Simulation summary

With ωB97X-D3(BJ), we obtain for the reactant complex of Sc(N(CH$_3$)$_2$)3 + CH$_3$ → Sc(CH$_3$NCH$_2$)(N(CH$_3$)$_2$)2 + CH$_4$ (gas-phase abstraction) (in the doublet electronic state) a d(C–H) for the bond broken by the reaction of 1.11 angstrom, a C-H Mayer bond order (bond broken by the reaction) of 0.94, a separation of the carbon and hydrogen atoms between which the reaction forms a bond of 2.92 angstrom and a Mayer bond index of the C-H bond that the reaction creates of 0.00.
Calculations on the reactant complex of the gas-phase abstraction Co(Me-amd)2 + OH → Co(CH3NC(CH3)NCH2)(Me-amd) + H2O (triplet; Me-amd: N,N'-dimethylacetamidinate) with ωB97X-V yield a d(C–H) for the bond broken by the reaction of 1.10 angstrom, a C-H Mayer bond order (bond broken by the reaction) of 0.96, a separation of the oxygen and hydrogen atoms between which the reaction forms a bond of 2.89 angstrom and a Mayer bond index of the O-H bond that the reaction creates of 0.00.
Calculations on the transition state of the gas-phase abstraction Rh(EtCp)(CO)2 + Br → Rh(cyclo[C(CHCH3)CHCHCHCH])(CO)2 + HBr (doublet path) with ωB97X-D3(BJ) yield a breaking carbon–hydrogen bond distance of 1.42 angstrom, a Mayer bond order of the scissile carbon–hydrogen bond of 0.41, a length of the developing bromine–hydrogen bond of 1.62 angstrom and a MBO of the forming Br–H bond of 0.60.
Calculations on the reactant complex of the gas-phase abstraction Ni(Me-amd)2 + H → Ni(CH3NC(CH3)NCH2)(Me-amd) + H2 (doublet; Me-amd: N,N'-dimethylacetamidinate) with ωB97X-D3(BJ) yield a d(C–H) for the bond broken by the reaction of 1.10 angstrom, a C-H Mayer bond order (bond broken by the reaction) of 0.97, an internuclear distance R(H–H) of the bond created by the reaction of 2.94 angstrom and a MBO(H–H) for the bond made in the reaction of 0.00.